DFT results

| formula | space group | method | result | experiment |
|---|---|---|---|---|
| stannite-type ZnCu2GeS4 | - | r²SCAN+rVV10 | crystallographic density D_x 4.46 g/cm3; energy relative to competing phases -2 meV/atom; cohesive energy per atom 3.84 eV atom⁻¹ | density 4.354 g/cm³ (stannite, 300 K, X-ray) |
| Bi3Sb | R3m | DFT-r2SCAN | crystallographic density D_x 8.73 g/cm3; energy relative to competing phases 8 meV/atom; cohesive energy per atom 2.35 eV atom⁻¹; DOS(E_F) 0.07 per eV per atom | - |
| Zr3Ho4O12 | P-1 | DFT-r2SCAN | crystallographic density D_x 7.52 g/cm3; energy relative to competing phases -33 meV/atom | - |
| LaSbO | C2/m | DFT-r2SCAN | crystallographic density D_x 6.43 g/cm3; energy relative to competing phases 7 meV/atom; cohesive energy per atom 5.57 eV atom⁻¹; DOS(E_F) 0.02 per eV per atom | - |
| NdMg4Ga2 | Cmmm | DFT-r2SCAN | crystallographic density D_x 4.06 g/cm3; energy relative to competing phases 10 meV/atom; DOS(E_F) 0.40 per eV per atom | - |
| Bi4Te5S | Cm | r²SCAN+D4 | crystallographic density D_x 7.35 g/cm3; energy relative to competing phases 28 meV/atom | - |
| cubic SrTiO3 | Pm-3m | DFT-r2SCAN | crystallographic density D_x 5.11 g/cm3; energy relative to competing phases -46 meV/atom; cohesive energy per atom 6.45 eV atom⁻¹ | density 5.13 g/cm³ (synthetic) |
| Rh2TiHf | P4/mmm | DFT-r2SCAN | crystallographic density D_x 11.30 g/cm3; energy relative to competing phases 61 meV/atom; cohesive energy per atom 6.31 eV atom⁻¹; DOS(E_F) 0.89 per eV per atom | - |